DFT results

| formula | symmetry | system | functional | remark | result |
|---|---|---|---|---|---|
| Pb2YNbO6 | C2/m, monoclinic | - | mBJ | - | harmonic average of the effective mass of holes over crystal directions 0.887 mₑ |
| MgSnS2 | Pmmm | - | DFT-PBEsol | - | cell volume per atom 20.8 Å^3/atom |
| MoVS2Se2 | P-6m2, hexagonal | - | optB88-vdW | - | net magnetic moment μ 0.11 μB/atom |
| Zr3W2 | I4/mmm, tetragonal | - | DFT-HSE06 | - | cell volume per atom 19.9 Å^3/atom |
| CoAu2CuSn4 | P3m1, trigonal | - | PBEsol+DMFT | - | theoretical bandgap 0.00 eV |
| C8H9NSe | P-1 | at 1 GPa | HSE06+D3(BJ) | - | theoretical bandgap 2.88 eV |
| CoFeBi2O8 | Cmmm, orthorhombic | under an applied pressure of 1.5 GPa | TM | - | net magnetic moment μ 0.36 μB/atom |
| Ba2MnP2O8 | C2/m, monoclinic | under biaxial strain of +1.6% in the (001) plane | DFT-HSE06 | doubtful | harmonic average of the effective mass of holes over crystal directions 1.716 mₑ |